First-principles data

formula, symmetry, case, method, remark, formation enthalpy [eV]
Cd4Hg2S5Te, P1, "neutral vacancy on the cadmium sublattice (site 1 of 4), 24-atom cell, from the pure elements", GGA-PBE, -, 3.37
CdSn5S6, Pm, "neutral vacancy on the tin sublattice (site 4 of 5), 24-atom cell, from the pure elements", r2SCAN+rVV10, -, 1.47
Cd6S5Se, P3m1, "neutral S vacancy (site 1 of 5), 36-atom cell, from the pure elements", WC, doubtful: it includes the strain energy of another functional's geometry, 2.75
Cu2ZnSnS2Se2, Fmm2, "neutral vacancy on the sulfur sublattice, 32-atom cell, from the pure elements", GGA-PBEsol, -, 2.00
Hf2S, P63/mmc, "neutral vacancy on the sulfur sublattice, 24-atom cell, S-rich", WC, doubtful: it includes the strain energy of another functional's geometry, 4.78
monoclinic WO3, P21/c, "neutral vacancy on the oxygen sublattice (site 6 of 6), 32-atom cell, W-rich", optB86b-vdW, doubtful: it includes the strain energy of another functional's geometry, 1.71
GaP, R-3m, "neutral vacancy on the gallium sublattice, 28-atom cell, P-rich", GGA-PBE, doubtful: it includes the strain energy of another functional's geometry, 2.01
RuPdSi4, R-3m, "neutral hydrogen interstitial, 24-atom cell, from the pure elements", LAK, doubtful: it includes the strain energy of another functional's geometry, 0.11
antifluorite Na2S, Fm-3m, "neutral S vacancy, 48-atom cell, S-rich", SevenNet-l3i5 (machine-learned potential), -, 2.77
In3Al2P3As2, Cm, "neutral oxygen interstitial, 30-atom cell, from the pure elements", GGA-PBE, doubtful, -1.98
rutile GeO2, P42/mnm, "neutral hydrogen interstitial, 24-atom cell, Ge-rich", LDA, -, 1.72
ScBiAl2O6, R3, "neutral vacancy on the bismuth sublattice, 40-atom cell, from the pure elements", WC, doubtful: it includes the strain energy of another functional's geometry, 5.05